{"compound": "PoCl", "space_group": "C2/m, monoclinic", "system": "(001) in-plane biaxial strain of +0.75%", "method": "r2SCAN+D3(BJ)", "longest distance from Po to its first shell of neighbours [Å]": 3.691, "strain normal to the (001) plane [%]": -0.418}